First-principles data

bare, unpassivated (110) RuAl, surface Ru atom (bonded to 6 Al and 4 Ru, and to Al of the adsorbate; level with the adsorbate-free surface's top heavy atom) beside intact adsorbed AlHMe2, surface coverage 1.00 nm⁻²
functional: RPBE ΔSCF on r2SCAN+rVV10 geometries
remark: its lab check passed, but had no case like this; partly dissociated, with a bond stretched by over 18%; at best metastable, as a reacted form is lower
Ru 3d5/2 core-level shift with respect to the substrate line: -0.13 eV